Computed values

VRu7 (P-6m2) / optB86b-vdW / calculated band gap Eg: 0.00 eV
HfTaSi2C4 (P3m1) / DFT (r2SCAN) / calculated band gap Eg: 0.00 eV
Ba4YSbS8 (Cmmm) / evGW0@r2SCAN / calculated band gap Eg: 1.99 eV
Nb2Ru5 (R-3m), in the Mo2Ru5 lattice / hybrid DFT (HSE06) / calculated band gap Eg: 0.00 eV
ZrAl6 (C2/m), in the TiAl6 lattice / DFT (PBEsol) / calculated band gap Eg: 0.00 eV
theta-TaN (P-6m2) / hybrid DFT (HSE06) / calculated band gap Eg: 0.00 eV [measured: TaN (ε, hexagonal B35): band gap 0 eV (a metal, no gap)]
Ge3SSe3Te2 (P3m1) / HSE06+D3(BJ) / calculated band gap Eg: 0.00 eV
Hf4MnCu (P4/mmm) / hybrid DFT (HSE06) / calculated band gap Eg: 0.00 eV
Li2PbSnS2Se2 (P-42_1m) / hybrid DFT (HSE06) / calculated band gap Eg: 2.59 eV
Rb2TeO2F4 (I4/m), under uniaxial strain of -2.25% in the [100] direction, other dimensions fixed / hybrid DFT (HSE06) / calculated band gap Eg: 5.40 eV
ScRhSnAl4 (P4/mmm) / MS0 / calculated band gap Eg: 0.00 eV
SrFeAlSe4 (P4/nbm) / PBEsol+DMFT / calculated band gap Eg: 0.00 eV